Compound & Symmetry & Functional & Density ρ [g/cc] & Energy above the lowest-energy combination of other phases [meV atom⁻¹] & Cohesive energy per atom [eV per atom] & Density of states at the Fermi level [per eV per atom] \\
\hline
CrHfSi & Pnma & PBE & 9.41 & 8 & 5.62 & 0.60 \\